Calculated properties

dehydrated amorphous SiO₂ with strained, exposed Si sites and 1.4 free OH/nm², C atom (in C2H4O; bonded to 3 H and C) of reacted MeCHO (inserted into a surface Si-O bond), surface coverage 0.69 nm⁻² | PBEsol ΔSCF on r2SCAN+rVV10 geometries (remark: not checked against measurements; one small patch, and a learned potential made the glass; the surface is metastable, as it has a lower form; other products may be lower) | core-level C 1s binding-energy shift (relative to C bonded to 3 H and C in gaseous MeCHO) -1.07 eV
gaseous SiCl(OH)(OSiH3)2 | ωB97X-D3(BJ) | dipole moment 0.88 D
diffusion of the interstitial O in bulk CsCl-type IrAl | DFT-r2SCAN (remark: not checked against measurements) | migration activation energy 0.26 eV
reaction Ru(chd)* + O* → Ru* + cyclo[CH(O)CH2CH2CHCHCH]* on Ru(0001), chd: 1,3-cyclohexadiene | r2SCAN+rVV10//rev-vdW-DF2 (remark: this method puts whole depositions too far uphill) | Δ_rE for separately adsorbed species 0.73 eV